DFT results

tetragonal ZnNiSc2 (space group No. 123) by r2SCAN => mean Bader effective charge Q_B of Sc 1.47 e, mean Bader effective charge Q_B of Ni -1.61 e, mean Bader effective charge Q_B of Zn -1.33 e
orthorhombic AgNi2Mg6 (space group No. 71) by r2SCAN => mean Bader effective charge Q_B of Mg 1.40 e, mean Bader effective charge Q_B of Ni -2.82 e, mean Bader effective charge Q_B of Ag -2.76 e
orthorhombic Co7O12As2 (space group No. 74) by r2SCAN+U => mean Bader effective charge Q_B of Co 1.39 e, mean Bader effective charge Q_B of As 2.81 e, mean Bader effective charge Q_B of O -1.28 e
triclinic FeC3O3S (space group No. 2) by r2SCAN+rVV10 => mean Bader effective charge Q_B of Fe 0.79 e, mean Bader effective charge Q_B of C 1.00 e, mean Bader effective charge Q_B of O -1.19 e, mean Bader effective charge Q_B of S -0.23 e
triclinic Zn2HgK2Br6 (space group No. 2) by r2SCAN+rVV10 => mean Bader effective charge Q_B of K 0.87 e, mean Bader effective charge Q_B of Hg -0.02 e, mean Bader effective charge Q_B of Zn 1.02 e, mean Bader effective charge Q_B of Br -0.62 e
monoclinic CdXeF10B2 (space group No. 14) by r2SCAN+rVV10 => mean Bader effective charge Q_B of Cd 1.62 e, mean Bader effective charge Q_B of B 2.52 e, mean Bader effective charge Q_B of Xe 1.27 e, mean Bader effective charge Q_B of F -0.79 e
orthorhombic InTi2Hf3 (space group No. 65) by r2SCAN => mean Bader effective charge Q_B of Hf 0.19 e, mean Bader effective charge Q_B of Ti 0.44 e, mean Bader effective charge Q_B of In -1.46 e
tetragonal In4Sc5Y (space group No. 123) by r2SCAN => mean Bader effective charge Q_B of Sc 1.01 e, mean Bader effective charge Q_B of In -1.34 e
hexagonal Y3Se (space group No. 187) by r2SCAN+rVV10 => mean Bader effective charge Q_B of Y 0.57 e, mean Bader effective charge Q_B of Se -1.55 e
IrPd2Zn3Ga3 (space group P-62m) by r2SCAN => mean Bader effective charge Q_B of Ir -1.24 e, mean Bader effective charge Q_B of Pd -0.74 e, mean Bader effective charge Q_B of Zn 0.41 e, mean Bader effective charge Q_B of Ga 0.50 e
Cu3Al (space group I4/mmm) by r2SCAN => mean Bader effective charge Q_B of Cu -0.55 e, mean Bader effective charge Q_B of Al 1.64 e
hexagonal CuPdCa2Sb2 (space group No. 187) by r2SCAN => mean Bader effective charge Q_B of Ca 1.45 e, mean Bader effective charge Q_B of Pd -0.85 e, mean Bader effective charge Q_B of Cu -0.27 e, mean Bader effective charge Q_B of Sb -0.89 e